Computed values

r2SCAN on r2SCAN+rVV10 geometries gives a C atom (in a molecule with no bond to the surface; bonded to 3 H and O; one of 3 alike) of intact adsorbed Si(nPr)(OMe)3 on a-SiO<sub>2</sub> functionalized with OH at 4.1 groups/nm² (adsorption density 0.69 nm⁻²) (remark: one small patch, and a learned potential made the glass; the surface is metastable, as it has a lower form) a Bader charge of C (ground state) of 0.47 e, a Bader charge of C (with the core hole, counting its charge) of -0.60 e, an adsorbate's gain of Bader electrons with the core hole (which overstates the charge transfer) of 0.06 and a range of the initial-state C 1s shifts over the like atoms (highest less lowest) of 0.23 eV.